DFT results

With RPBE, we obtain for the (001) surface of CaCu3Al2 (space group Cmmm) (remark: on the CuAl2 side of (001), next to Al, Ca and Cu) a transition-state energy for splitting N2 in RPBE of 1.45 eV and an energy of N2's fragments side by side in RPBE of -1.11 eV.